Al3In4P5As2 [#160] (+2% uniaxial strain along [11-20]) was studied in DFT-PBEsol, where its E_strain equals 2.728 meV/atom and its σ (uniaxial, tension positive) equals 1.826 GPa.
Within MACE-MPA-0+D3(BJ) (machine-learned potential), VMgF6 [#12] (+1% biaxial strain in the (100) plane) is found to have an E_strain of 0.813 meV/atom and an avg. in-plane stress (+ = tension) of 0.899 GPa.
Within PET-OMAD-S+D3(BJ) (machine-learned potential), Zn3Cd2MgS6 [#156] (-1% biaxial strain in the (11-20) plane) is found to have an E_strain of 1.465 meV/atom and an avg. in-plane stress (+ = tension) of -1.119 GPa.
CuAu [#221] (-2.4% biaxial strain in the (001) plane) was studied in DFT-PBEsol (remark: doubtful: the k-mesh, or the interpolation on it, may be too coarse), where its E_strain equals -3.838 meV/atom.
Within DFT-r2SCAN, Pb4GeS2Se3 [#166] (-1% biaxial strain in the (11-20) plane) is found to have an E_strain of 1.854 meV/atom and an avg. in-plane stress (+ = tension) of -1.124 GPa.
Within GAM, ordered In0.5Al0.5Te [#8] (+1.5% uniaxial strain along [100]) (remark: doubtful: it relaxed to a cell whose proportions differ from the given one's by over 8%) is found to have an E_strain of 0.692 meV/atom and a σ (uniaxial, tension positive) of 0.388 GPa.
Within MACE-MPA-0 (machine-learned potential), AlAu6La2 [#164] (-1.6% uniaxial strain along [0001]) is found to have an E_strain of 0.837 meV/atom and a σ (uniaxial, tension positive) of -0.774 GPa.
Ag5PO4F2 [#38] (+3% uniaxial strain along [100]) was studied in DFT-r2SCAN, where its E_strain equals 2.358 meV/atom and its σ (uniaxial, tension positive) equals 1.777 GPa.
A sheet of NpSO5 (+2.4% biaxial strain in its plane) was studied in SevenNet-0+D3(BJ) (machine-learned potential), where its E_strain equals 2.939 meV/atom and its mean normal membrane stress (tension positive) equals 0.652 N/m.
BiAs7S12 [#6] (+1.6% biaxial strain in the (010) plane) was studied in PET-OMAD-S+D3(BJ) (machine-learned potential), where its E_strain equals 1.849 meV/atom and its avg. in-plane stress (+ = tension) equals 0.895 GPa.
TaRhCo2 [P4/mmm] (-3% biaxial strain in the (100) plane, other dimensions held) was studied in PET-OMat-S (machine-learned potential), where its E_strain equals 41.75 meV/atom and its avg. in-plane stress (+ = tension) equals -17.93 GPa.
Within PET-OMat-S (machine-learned potential), Sr2Si3 [#63] (+1.2% biaxial strain in the (001) plane) is found to have an E_strain of 1.543 meV/atom and an avg. in-plane stress (+ = tension) of 0.825 GPa.